Calculated properties

| formula | symmetry | functional | bulk modulus B [GPa] | experiment |
|---|---|---|---|---|
| Ti16Fe12HgCa3O48 | R3, No. 146 | r2SCAN+U | 208 | - |
| tetragonal HgO | - | r2SCAN | 130 | HgO (Pnma): bulk modulus 44 GPa |
| La3Pd2Al9 | Imm2 | r2SCAN | 77 | - |
| YTi2N3 | Immm | r2SCAN | 235 | - |
| elpasolite Cs2LiLaCl6 | Fm-3m | r2SCAN+rVV10 | 25 | - |
| Rh2Ge | Fm-3m | r2SCAN | 202 | - |
| antiperovskite La3AlN | Pm-3m | r2SCAN | 69 | - |
| InRb2Ge4As7 | Cm, No. 8 | r2SCAN+rVV10 | 25 | - |